According to PET-MAD-S 1.6 (machine-learned potential), orthorhombic Br3 Cl1 K2 Pd1 (space group Amm2) has a mixing energy relative to K2PdBr4 and K2PdCl4 in the P4/mmm structure of -0.293 meV/atom.